{"compound": "Ba3LaInO6", "space_group": "R-3c, #167", "method": "r2SCAN", "rms displacement at 298 K (Ba, c) [Å]": 0.089, "rms displacement at 298 K (Ba, perpendicular to c) [Å]": 0.086, "rms displacement at 298 K (La, c) [Å]": 0.064, "rms displacement at 298 K (La, perpendicular to c) [Å]": 0.083, "rms displacement at 298 K (In, c) [Å]": 0.062, "rms displacement at 298 K (In, perpendicular to c) [Å]": 0.076}
{"compound": "P2TeS6", "space_group": "R3, #146", "method": "r2SCAN+rVV10 and r2SCAN", "elastic constant (C15) [GPa]": -4.8}